Calculated properties

The (11-20) facet of La2GaAl2Ge (space group P-6m2) (4.3 Å film) was studied in optB88-vdW, where its density of states within about 0.2 eV of the Fermi level equals 0.907 states/eV per atom.
Within rVV10, the (1 1 0) facet of RhAg8 (space group I4/mmm) (12.0 Å film) is found to have a density of states within about 0.2 eV of the Fermi level of 0.415 states/eV per atom.
Within r²SCAN, the (0 0 1) facet of La2Pd2Au3 (space group C2/m) (13.4 Å film) is found to have a density of states within about 0.2 eV of the Fermi level of 0.493 states/eV per atom.
The (1 1 0) facet of Cs2TaBr6 (space group Fm-3m) (11.3 Å film) was studied in HSE (remark: doubtful: the cells may be in different spin or electronic states, so their differences needn't come from the stated change), where its density of states within about 0.2 eV of the Fermi level equals 0.562 states/eV per atom.
The (0 1 0) facet of HfPdSi2 (space group Pmc21) (20.9 Å film) was studied in HSE, where its density of states within about 0.2 eV of the Fermi level equals 0.417 states/eV per atom.
The (0001) facet of W3Mo2 (space group R-3m) (4.5 Å film) was studied in r²SCAN, where its density of states within about 0.2 eV of the Fermi level equals 0.841 states/eV per atom.
The (1 0 0) facet of Sr2In3Bi2 (space group C2/m) (16.8 Å film) was studied in r²SCAN, where its density of states within about 0.2 eV of the Fermi level equals 0.396 states/eV per atom.
Ti4Nb4Ir (space group I4/mmm) was studied in GGA-PBEsol, where its density of states within about 0.2 eV of the Fermi level equals 1.444 states/eV per atom, its elastic constant C11 equals 245.4 GPa, its elastic constant C12 equals 109.7 GPa, its elastic constant C13 equals 134.4 GPa, its elastic constant C33 equals 221.2 GPa and its elastic constant C44 equals 26.94 GPa.
The (1 0 0) facet of SrAuZn3 (space group I4mm) (6.4 Å film) was studied in HISS (remark: doubtful), where its density of states within about 0.2 eV of the Fermi level equals 0.418 states/eV per atom.
U2BiN2 (space group I4/mmm) was studied in LDA, where its density of states within about 0.2 eV of the Fermi level equals 1.805 states/eV per atom, its spin polarisation near the Fermi level equals 96.27 % and its largest spin moment on one atom equals 1.171 μB.
The (1 0 0) facet of Y3Sc7 (space group C2/m) (8.3 Å film) was studied in HSE, where its density of states within about 0.2 eV of the Fermi level equals 1.546 states/eV per atom.
Within LDA, a (100)-oriented slab of ScAlGe (about 8 Å thick (on the ordered crystal's own axes), with In for the outermost Al) is found to have a density of states within about 0.2 eV of the Fermi level of 0.508 states/eV per atom.
Within r²SCAN, the (111) surface of Ni (space group Fm-3m) (18.0 Å film) is found to have a density of states within about 0.2 eV of the Fermi level of 1.168 states/eV per atom, a spin polarisation near the Fermi level of -75.21 % and a largest spin moment on one atom of 0.786 μB.
Within vdW-DF2, LaPdGe2 (space group Cmcm) is found to have a density of states within about 0.2 eV of the Fermi level of 0.412 states/eV per atom.
Within HISS, BaRh2In (space group R-3m) is found to have a density of states within about 0.2 eV of the Fermi level of 0.582 states/eV per atom and a mean Fermi velocity of 4.827 10⁵ m/s.
Within TM, Rb2CrCl4 (space group I4/mmm) is found to have a density of states within about 0.2 eV of the Fermi level of 0.129 states/eV per atom, a spin polarisation near the Fermi level of 100 % and a largest spin moment on one atom of 3.714 μB. Experimentally, Rb2CrCl4 (I4/mmm) has an ordered moment of 3.8 μB (K2NiF4 type, for Cr, 4.3 K, neutron scattering).